First-principles data

## Sr2PtPd3Ga4 (P-4m2), Pb_Ga center (site 1 of 3), 1 in every 16 substituted
GGA-PBEsol results
substitution energy: 0.79 eV

## Ti2RuZn (P4/mmm), Ga_Zn center, 1 in every 8 substituted
PET-OMat-S (machine-learned potential) results
substitution energy: -0.45 eV

## Zn4S2SeTe (Pm), P_S center (site 1 of 2), -2.4% in-plane biaxial strain, (001)-oriented (hexagonal parent {10-10}), doping level 1 in 8
r²SCAN results
remark: doubtful: it includes the strain energy of another functional's geometry
substitution energy: 1.93 eV

## Ti4N2PSb (P-6m2), C_P center, 1 in every 4 substituted
LDA results
remark: doubtful: it includes the strain energy of another functional's geometry
substitution energy: 2.55 eV

## La6GeTe3S2 (C2/m), P substituting for Te (site 2 of 2), 1 in 9
PET-OMAD-S (machine-learned potential) results
substitution energy: 0.17 eV

## BaAuCu (P-6m2), Ag substituting for Au, 1 in 8
SG4 results
remark: doubtful: it includes the strain energy of another functional's geometry
substitution energy: 0.85 eV

## MgLaCuGa (F-43m), Pb_Mg center, 1 in every 8 substituted
HSE results
remark: doubtful: it includes the strain energy of another functional's geometry
substitution energy: 0.20 eV

## InGa3Se2S2 (P-3m1), Ge substituting for Ga (next to 1 Ga and 3 Se), 1 in 18
LDA results
remark: doubtful: it includes the strain energy of another functional's geometry
substitution energy: 1.68 eV

## BaYZn2Ge2 (P6_3/mmc), Al_Zn center, 1 in every 12 substituted
r²SCAN results
substitution energy: 0.06 eV

## TaW2MoP4 (P-6m2), S_P center (next to 3 Ta and 3 W), 1 in every 16 substituted
r²SCAN results
substitution energy: 0.49 eV

## Ba2CuN2 (I4/mmm), Rb substituting for Ba, 1 in 10
HSE results
substitution energy: 2.71 eV

## AuAg2 (Fddd), Cu_Au center, 1 in every 8 substituted
r2SCAN+SOC results
remark: doubtful: it includes the strain energy of another functional's geometry
substitution energy: 0.51 eV

## SrCaAl4O8 (Imm2), N substituting for O (site 1 of 3), 1 in 24
SevenNet-0 (machine-learned potential) results
substitution energy: 5.26 eV

## Mg5GaSn (P4/mmm), Hg_Ga center, 1 in every 8 substituted
r²SCAN results
substitution energy: -0.19 eV

## Co7Ga (Fm-3m), Pb_Ga center, 1 in every 4 substituted
LDA results
remark: doubtful: it includes the strain energy of another functional's geometry
substitution energy: 2.76 eV

## Ni3Cu (C2/m), Pd substituting for Ni (next to 4 Cu and 8 Ni), 1 in 27
PET-OMat-S (machine-learned potential) results
substitution energy: 0.08 eV

## atokite (Pd3Sn), Si_Sn center, 1 in every 8 substituted
r²SCAN results
substitution energy: 0.65 eV

## CsBF4 (Pnma), K substituting for Cs, 1 in 4
GGA-PBEsol results
substitution energy: 0.24 eV

## Ca3Ag3Ga (P-1), Al_Ga center, 1 in every 4 substituted
HSE results
substitution energy: 0.27 eV

## Ga6P2AsSb3 (P3m1), Ge_Sb center (site 2 of 3), 1 in every 9 substituted
PET-OMat-S (machine-learned potential) results
substitution energy: 0.20 eV

## A15 Nb3Te, N_Te center, 1 in every 8 substituted
r²SCAN results
substitution energy: 2.70 eV

## Mg2Pd8Zn (P4/mmm), Li_Pd center (site 1 of 3), 1 in every 32 substituted
GGA-PBEsol results
substitution energy: -0.35 eV

## Pd8Zn2Se (P4/mmm), Br_Se center, 1 in every 4 substituted
PET-OMat-S (machine-learned potential) results
substitution energy: 1.56 eV

## Sn2GeSi2 (P1), Sb_Sn center (site 2 of 4), 1 in every 12 substituted
r2SCAN+SOC results
remark: doubtful: it includes the strain energy of another functional's geometry
substitution energy: 0.62 eV